{"compound": "Zn2SnSiO6", "space_group": "R3", "system": "+1% biaxial strain in the (0001) plane", "method": "PBE", "electron effective mass m* [m_0]": 0.23}
{"compound": "F6LiMg2Na", "space_group": "Amm2", "system": "at 5 GPa", "method": "MS2", "electron effective mass m* [m_0]": 0.57}